Relaxed structures from a DFT study of Ag substituting for Al at the Σ5 (310)[001] symmetric tilt grain boundary in L12 Al3Sc

They can include metastable forms and reference structures, such as a clean host or a free molecule. Learned potentials proposed many of the starting structures, and made any amorphous part.

A slab (AgAl131Sc44), relaxed in r2SCAN with the first 24 atoms held:
176
Lattice="8.1732 0 0 4.0866 12.923 0 0 0 42.1" pbc="T T F"
Al 3.065 2.261 19.645
Al 7.152 2.261 19.645
Al 3.065 8.894 19.55
Al 7.152 8.894 19.55
Sc 5.108 10.706 20.662
Sc 9.195 10.706 20.662
Al 7.152 12.741 20.888
Al 11.238 12.741 20.888
Sc 5.108 3.992 20.997
Sc 9.195 3.992 20.997
Al 3.065 6.126 21.046
Al 7.152 6.126 21.046
Al 3.065 8.679 22.084
Al 7.152 8.679 22.084
Al 3.065 2.187 22.296
Al 7.152 2.187 22.296
Al 5.108 6.667 22.637
Al 9.195 6.667 22.637
Al 1.022 0.276 22.675
Al 5.108 0.276 22.675
Al 3.065 4.716 23.289
Al 7.152 4.716 23.289
Sc 7.152 11.261 23.374
Sc 11.238 11.261 23.374
Al 5.108 6.751 6.495
Al 9.195 6.751 6.495
Sc 3.065 8.954 6.647
Sc 7.151 8.954 6.647
Al 5.105 4.302 7.476
Al 9.192 4.302 7.476
Al 5.11 10.808 7.561
Al 9.197 10.809 7.56
Al 7.153 12.479 8.048
Al 11.24 12.479 8.048
Al 3.067 6.318 8.169
Al 7.153 6.318 8.169
Sc 1.025 1.639 8.607
Sc 5.111 1.639 8.607
Al 5.105 8.258 8.775
Al 9.192 8.258 8.775
Al 3.064 3.641 9.278
Al 7.15 3.641 9.278
Al 7.153 10.038 9.413
Al 11.24 10.038 9.413
Al 5.109 11.982 10.047
Al 9.196 11.982 10.047
Sc 5.109 5.613 10.135
Sc 9.196 5.613 10.135
Al 3.066 1.013 10.6
Al 7.153 1.013 10.6
Al 3.067 7.52 10.752
Al 7.153 7.52 10.752
Al 1.025 2.97 11.285
Al 5.111 2.97 11.285
Sc 5.11 9.421 11.468
Sc 9.196 9.421 11.468
Al 3.066 4.886 12.009
Al 7.153 4.886 12.009
Al 7.153 11.375 11.992
Al 11.24 11.375 11.992
Sc 1.023 0.383 12.596
Sc 5.11 0.383 12.596
Al 5.11 6.839 12.707
Al 9.197 6.839 12.707
Al 3.066 2.325 13.254
Al 7.153 2.325 13.254
Al 3.065 8.788 13.364
Al 7.152 8.788 13.364
Sc 5.11 4.254 13.965
Sc 9.196 4.254 13.965
Al 5.11 10.739 13.975
Al 9.197 10.739 13.975
Al 3.067 6.197 14.622
Al 7.153 6.197 14.622
Al 7.153 12.671 14.571
Al 11.24 12.671 14.571
Al 1.023 1.681 15.209
Al 5.109 1.681 15.209
Sc 5.11 8.146 15.291
Sc 9.196 8.146 15.291
Al 3.066 3.628 15.897
Al 7.153 3.628 15.897
Al 7.153 10.09 15.929
Al 11.239 10.09 15.929
Sc 5.109 12.041 16.53
Sc 9.196 12.042 16.53
Al 5.109 5.565 16.607
Al 9.196 5.565 16.608
Al 3.065 1.032 17.149
Al 7.152 1.032 17.149
Al 3.065 7.46 17.228
Al 7.152 7.46 17.228
Sc 1.022 2.965 17.763
Sc 5.109 2.965 17.763
Al 5.109 9.494 17.878
Al 9.196 9.495 17.878
Al 7.153 11.413 18.507
Al 11.239 11.413 18.507
Al 3.066 4.865 18.621
Al 7.153 4.865 18.621
Al 1.022 0.453 19.177
Al 5.109 0.453 19.176
Sc 5.109 6.909 19.227
Sc 9.195 6.909 19.226
Al 1.021 2.922 23.93
Al 5.107 2.923 23.93
Al 5.109 9.308 23.864
Al 9.195 9.309 23.864
Sc 3.064 7.354 24.644
Sc 7.152 7.354 24.644
Al 3.064 0.915 24.687
Al 7.15 0.915 24.687
Al 5.108 5.43 25.287
Al 9.195 5.429 25.288
Al 5.109 11.902 25.283
Al 9.196 11.906 25.281
Al 7.152 9.946 25.919
Al 11.238 9.946 25.919
Sc 3.063 3.514 25.96
Sc 7.15 3.514 25.96
Al 1.02 1.561 26.589
Al 5.107 1.562 26.591
Al 5.108 8.014 26.575
Al 9.195 8.013 26.578
Al 3.064 6.079 27.249
Al 7.15 6.079 27.249
Sc 7.151 12.54 27.221
Sc 11.239 12.54 27.222
Al 5.107 4.147 27.902
Al 9.193 4.144 27.907
Al 5.108 10.599 27.87
Al 9.194 10.601 27.871
Al 3.067 2.202 28.549
Al 7.148 2.203 28.549
Sc 3.062 8.658 28.534
Sc 7.154 8.658 28.535
Al 1.022 0.277 29.176
Al 5.109 0.267 29.176
Al 5.107 6.726 29.177
Al 9.194 6.729 29.184
Al 7.149 11.252 29.816
Al 11.242 11.251 29.816
Sc 3.063 4.788 29.863
Sc 7.153 4.788 29.863
Al 1.022 2.846 30.505
Al 5.109 2.85 30.499
Al 5.108 9.292 30.462
Al 9.195 9.315 30.481
Sc 3.07 0.902 31.129
Sc 7.148 0.901 31.129
Al 3.06 7.375 31.177
Al 7.155 7.375 31.177
Al 5.108 5.423 31.829
Al 9.195 5.438 31.833
Al 5.109 11.911 31.75
Al 9.196 11.911 31.767
Sc 7.129 9.967 32.37
Sc 11.261 9.968 32.372
Al 3.066 3.48 32.475
Al 7.152 3.48 32.476
Al 1.022 1.509 33.141
Al 5.109 1.559 33.104
Al 5.108 8.036 33.081
Al 9.194 8.043 33.059
Sc 3.065 6.082 33.78
Sc 7.149 6.081 33.778
Al 7.144 12.492 33.881
Al 11.247 12.491 33.883
Al 5.108 4.12 34.296
Al 9.195 4.109 34.292
Ag 9.194 10.684 34.282
Al 5.111 10.752 34.27
Sc 3.081 2.215 35.083
Sc 7.136 2.215 35.084
Al 5.109 0.253 35.549
Al 1.022 0.249 35.6

A slab (AgAl131Sc44), relaxed in r2SCAN with the first 24 atoms held:
176
Lattice="8.1732 0 0 4.0866 12.923 0 0 0 42.1" pbc="T T F"
Al 3.065 2.261 19.645
Al 7.152 2.261 19.645
Al 3.065 8.894 19.55
Al 7.152 8.894 19.55
Sc 5.108 10.706 20.662
Sc 9.195 10.706 20.662
Al 7.152 12.741 20.888
Al 11.238 12.741 20.888
Sc 5.108 3.992 20.997
Sc 9.195 3.992 20.997
Al 3.065 6.126 21.046
Al 7.152 6.126 21.046
Al 3.065 8.679 22.084
Al 7.152 8.679 22.084
Al 3.065 2.187 22.296
Al 7.152 2.187 22.296
Al 5.108 6.667 22.637
Al 9.195 6.667 22.637
Al 1.022 0.276 22.675
Al 5.108 0.276 22.675
Al 3.065 4.716 23.289
Al 7.152 4.716 23.289
Sc 7.152 11.261 23.374
Sc 11.238 11.261 23.374
Al 5.108 6.749 6.494
Al 9.195 6.749 6.494
Sc 3.064 8.951 6.646
Sc 7.151 8.951 6.646
Al 5.104 4.3 7.476
Al 9.191 4.3 7.476
Al 5.11 10.806 7.56
Al 9.196 10.806 7.56
Al 7.152 12.477 8.048
Al 11.239 12.477 8.048
Al 3.066 6.316 8.169
Al 7.152 6.316 8.169
Sc 1.024 1.637 8.607
Sc 5.111 1.637 8.607
Al 5.105 8.256 8.774
Al 9.192 8.256 8.774
Al 3.063 3.639 9.277
Al 7.15 3.639 9.277
Al 7.153 10.036 9.412
Al 11.239 10.036 9.412
Al 5.109 11.98 10.046
Al 9.195 11.98 10.046
Sc 5.108 5.611 10.134
Sc 9.195 5.611 10.134
Al 3.065 1.011 10.6
Al 7.152 1.011 10.6
Al 3.066 7.519 10.752
Al 7.153 7.519 10.752
Al 1.024 2.968 11.285
Al 5.111 2.968 11.285
Sc 5.109 9.419 11.467
Sc 9.196 9.419 11.467
Al 3.066 4.884 12.008
Al 7.153 4.884 12.008
Al 7.153 11.373 11.991
Al 11.239 11.373 11.991
Sc 1.023 0.382 12.596
Sc 5.109 0.382 12.596
Al 5.109 6.837 12.707
Al 9.196 6.837 12.707
Al 3.066 2.324 13.254
Al 7.152 2.324 13.254
Al 3.065 8.786 13.364
Al 7.151 8.786 13.364
Sc 5.109 4.252 13.965
Sc 9.196 4.252 13.965
Al 5.11 10.738 13.974
Al 9.196 10.738 13.974
Al 3.066 6.196 14.622
Al 7.153 6.196 14.622
Al 7.153 12.67 14.57
Al 11.239 12.67 14.57
Al 1.022 1.68 15.209
Al 5.109 1.68 15.209
Sc 5.109 8.145 15.291
Sc 9.196 8.145 15.291
Al 3.066 3.627 15.897
Al 7.152 3.627 15.897
Al 7.152 10.088 15.929
Al 11.239 10.088 15.929
Sc 5.109 12.04 16.53
Sc 9.196 12.04 16.53
Al 5.109 5.564 16.608
Al 9.195 5.564 16.608
Al 3.065 1.031 17.149
Al 7.152 1.031 17.149
Al 3.065 7.459 17.228
Al 7.152 7.459 17.228
Sc 1.022 2.964 17.763
Sc 5.109 2.964 17.763
Al 5.109 9.494 17.878
Al 9.196 9.494 17.877
Al 7.152 11.412 18.507
Al 11.239 11.412 18.507
Al 3.066 4.864 18.621
Al 7.153 4.864 18.621
Al 1.022 0.452 19.176
Al 5.109 0.452 19.176
Sc 5.109 6.909 19.227
Sc 9.195 6.909 19.227
Al 1.021 2.919 23.931
Al 5.107 2.92 23.93
Al 5.109 9.308 23.863
Al 9.196 9.309 23.864
Sc 3.065 7.355 24.642
Sc 7.151 7.355 24.643
Al 3.065 0.915 24.687
Al 7.15 0.915 24.687
Al 5.108 5.429 25.283
Al 9.195 5.429 25.282
Al 5.109 11.905 25.281
Al 9.196 11.905 25.281
Al 7.151 9.949 25.918
Al 11.24 9.949 25.917
Sc 3.064 3.514 25.961
Sc 7.149 3.514 25.961
Al 1.021 1.564 26.587
Al 5.107 1.562 26.59
Al 5.109 8.018 26.57
Al 9.195 8.016 26.571
Al 3.063 6.082 27.243
Al 7.151 6.082 27.243
Sc 7.151 12.544 27.225
Sc 11.24 12.544 27.224
Al 5.107 4.146 27.903
Al 9.194 4.148 27.901
Al 5.108 10.601 27.866
Al 9.195 10.601 27.865
Sc 3.066 8.661 28.527
Sc 7.151 8.66 28.527
Al 3.062 2.207 28.553
Al 7.153 2.206 28.553
Al 1.022 0.276 29.179
Al 5.109 0.279 29.181
Al 5.108 6.73 29.168
Al 9.194 6.729 29.168
Al 7.155 11.255 29.812
Al 11.236 11.256 29.812
Sc 3.066 4.796 29.858
Sc 7.151 4.796 29.858
Al 5.109 2.85 30.498
Al 1.023 2.858 30.491
Al 5.108 9.302 30.457
Al 9.195 9.306 30.461
Sc 3.06 0.908 31.143
Sc 7.158 0.908 31.143
Al 3.064 7.378 31.165
Al 7.151 7.378 31.165
Al 5.109 11.896 31.733
Al 5.109 5.442 31.814
Al 9.196 5.426 31.824
Al 9.196 11.898 31.757
Sc 7.15 9.962 32.356
Sc 11.241 9.963 32.356
Al 3.062 3.493 32.462
Al 7.154 3.492 32.462
Al 5.11 1.518 33.102
Al 1.023 1.6 33.103
Al 5.107 8.03 33.075
Al 9.194 8.032 33.072
Sc 3.059 6.091 33.764
Sc 7.157 6.09 33.764
Al 7.206 12.442 33.858
Al 11.184 12.442 33.857
Al 5.109 4.137 34.249
Al 5.109 10.672 34.212
Al 9.196 4.107 34.309
Al 9.197 10.685 34.251
Sc 3.151 2.235 35.053
Sc 7.067 2.235 35.053
Ag 1.021 0.18 35.365
Al 5.109 0.196 35.587

A slab (AgAl131Sc44), relaxed in r2SCAN with the first 24 atoms held:
176
Lattice="8.1732 0 0 4.0866 12.923 0 0 0 42.1" pbc="T T F"
Al 3.065 2.261 19.645
Al 7.152 2.261 19.645
Al 3.065 8.894 19.55
Al 7.152 8.894 19.55
Sc 5.108 10.706 20.662
Sc 9.195 10.706 20.662
Al 7.152 12.741 20.888
Al 11.238 12.741 20.888
Sc 5.108 3.992 20.997
Sc 9.195 3.992 20.997
Al 3.065 6.126 21.046
Al 7.152 6.126 21.046
Al 3.065 8.679 22.084
Al 7.152 8.679 22.084
Al 3.065 2.187 22.296
Al 7.152 2.187 22.296
Al 5.108 6.667 22.637
Al 9.195 6.667 22.637
Al 1.022 0.276 22.675
Al 5.108 0.276 22.675
Al 3.065 4.716 23.289
Al 7.152 4.716 23.289
Sc 7.152 11.261 23.374
Sc 11.238 11.261 23.374
Al 5.108 6.751 6.495
Al 9.195 6.751 6.495
Sc 3.065 8.954 6.646
Sc 7.151 8.954 6.646
Al 5.105 4.302 7.475
Al 9.192 4.302 7.475
Al 5.11 10.808 7.56
Al 9.197 10.809 7.56
Al 7.153 12.479 8.047
Al 11.24 12.479 8.047
Al 3.067 6.318 8.169
Al 7.153 6.318 8.169
Sc 1.025 1.639 8.606
Sc 5.111 1.639 8.606
Al 5.105 8.258 8.775
Al 9.192 8.258 8.775
Al 3.064 3.641 9.277
Al 7.15 3.641 9.277
Al 7.153 10.038 9.412
Al 11.24 10.038 9.412
Al 5.109 11.982 10.047
Al 9.196 11.982 10.047
Sc 5.109 5.612 10.134
Sc 9.196 5.612 10.134
Al 3.066 1.013 10.599
Al 7.152 1.013 10.599
Al 3.067 7.52 10.752
Al 7.153 7.52 10.752
Al 1.024 2.969 11.284
Al 5.111 2.969 11.284
Sc 5.11 9.421 11.468
Sc 9.196 9.421 11.468
Al 3.066 4.886 12.008
Al 7.153 4.886 12.008
Al 7.153 11.375 11.992
Al 11.24 11.375 11.992
Sc 1.023 0.383 12.596
Sc 5.11 0.383 12.596
Al 5.11 6.839 12.707
Al 9.197 6.839 12.707
Al 3.066 2.325 13.254
Al 7.153 2.325 13.254
Al 3.065 8.788 13.364
Al 7.151 8.787 13.364
Sc 5.11 4.253 13.964
Sc 9.196 4.253 13.964
Al 5.11 10.739 13.975
Al 9.197 10.739 13.975
Al 3.067 6.197 14.622
Al 7.153 6.197 14.622
Al 7.153 12.671 14.571
Al 11.24 12.671 14.571
Al 1.023 1.681 15.208
Al 5.109 1.681 15.209
Sc 5.109 8.146 15.291
Sc 9.196 8.146 15.291
Al 3.066 3.628 15.897
Al 7.153 3.628 15.897
Al 7.153 10.089 15.929
Al 11.239 10.089 15.929
Sc 5.109 12.041 16.53
Sc 9.196 12.041 16.53
Al 5.109 5.565 16.607
Al 9.195 5.564 16.607
Al 3.065 1.032 17.149
Al 7.152 1.032 17.149
Al 3.065 7.46 17.228
Al 7.152 7.459 17.228
Sc 1.022 2.965 17.763
Sc 5.109 2.965 17.763
Al 5.109 9.494 17.878
Al 9.196 9.494 17.877
Al 7.153 11.413 18.507
Al 11.239 11.413 18.507
Al 3.066 4.864 18.621
Al 7.153 4.865 18.62
Al 1.022 0.453 19.177
Al 5.108 0.453 19.177
Sc 5.109 6.909 19.226
Sc 9.195 6.908 19.226
Al 1.021 2.924 23.929
Al 5.108 2.924 23.93
Al 5.109 9.308 23.864
Al 9.196 9.308 23.865
Sc 3.065 7.354 24.644
Sc 7.152 7.353 24.644
Al 3.065 0.916 24.687
Al 7.15 0.916 24.687
Al 5.108 5.43 25.289
Al 9.194 5.43 25.29
Al 5.109 11.904 25.281
Al 9.196 11.904 25.282
Al 7.154 9.945 25.92
Al 11.237 9.945 25.92
Sc 3.064 3.516 25.958
Sc 7.15 3.516 25.958
Al 1.021 1.566 26.59
Al 5.107 1.565 26.59
Al 5.109 8.012 26.577
Al 9.195 8.011 26.576
Sc 7.152 12.542 27.222
Sc 11.24 12.542 27.222
Al 3.063 6.079 27.251
Al 7.152 6.079 27.251
Al 5.107 4.15 27.906
Al 9.194 4.147 27.906
Al 5.109 10.598 27.87
Al 9.195 10.6 27.871
Al 3.063 2.209 28.547
Al 7.152 2.209 28.547
Sc 3.066 8.657 28.532
Sc 7.152 8.656 28.533
Al 1.023 0.286 29.17
Al 5.109 0.276 29.173
Al 5.108 6.727 29.197
Al 9.195 6.727 29.188
Al 7.154 11.255 29.81
Al 11.238 11.256 29.811
Sc 3.06 4.79 29.869
Sc 7.157 4.79 29.869
Al 1.023 2.855 30.506
Al 5.109 2.852 30.503
Al 5.108 9.297 30.464
Al 9.195 9.319 30.464
Sc 3.068 0.91 31.119
Sc 7.15 0.91 31.12
Al 3.074 7.372 31.195
Al 7.143 7.372 31.194
Al 5.109 11.923 31.739
Al 5.109 5.417 31.831
Al 9.196 11.902 31.766
Al 9.195 5.467 31.87
Sc 7.128 9.993 32.365
Sc 11.263 9.994 32.365
Al 3.054 3.475 32.485
Al 7.162 3.475 32.485
Ag 9.196 8.043 33.011
Al 1.022 1.525 33.122
Al 5.109 1.522 33.12
Al 5.108 8.028 33.066
Sc 3.111 6.057 33.814
Sc 7.104 6.058 33.813
Al 7.168 12.469 33.866
Al 11.221 12.468 33.867
Al 5.11 10.742 34.245
Al 5.109 4.075 34.295
Al 9.195 4.115 34.296
Al 9.194 10.65 34.26
Sc 3.069 2.189 35.086
Sc 7.148 2.188 35.086
Al 1.02 0.225 35.587
Al 5.107 0.198 35.586
